Calculated properties

crystal & space group & theory & remark & result \\
\hline
HoTl & Pm-3m, No. 221 & r²SCAN & - & compression modulus 63 GPa \\
Nd2Mo3O12 & Pbcn & HSE06 & 4f levels left out & calculated direct band gap 5.51 eV; calculated fundamental gap including spin–orbit effects 5.46 eV \\